vacant O site in low-density amorphous InGaZnO₄ (mass density 4.75 g/cm³), 168-atom supercell, sample 1, E_F at the CBM, referenced to ½O₂ by r2SCAN (remark: a learned potential made the glass; not checked against measurements) -> defect formation energy at the lowest-energy site, q = +2 2.58 eV, defect formation energy at the lowest-energy site, q = 0 2.53 eV